Simulation summary

We ran HSE06-D3(BJ) on r2SCAN+rVV10 geometries on a heterobilayer of HfSSe over GaSe, AbbA CbA stacked, with the HfSSe layer's S, Hf and Se planes in that order going up (sites labeled bottom to top, uppercase for anions and lowercase for cations, strained to the same lattice parameter) (remark: not checked against measurements) and found that its electrostatic potential step (vacuum above minus below) is -41.0 mV. When the reaction Cu(CH3N(CH3)CH2C(CH3)O)(dmap)* → Cu(dmap)* + CH3N(CH3)CH2C(CH3)O* on Al/Cu-terminated η2-CuAl(001) (axes b < c < a) (dmap: 1-dimethylamino-2-propoxide) is calculated with rev-vdW-DF2 (remark: this method missed its lab check; the saddle has no imaginary mode on a rigid slab), the activation barrier from the adsorbed reactant is 0.81 eV.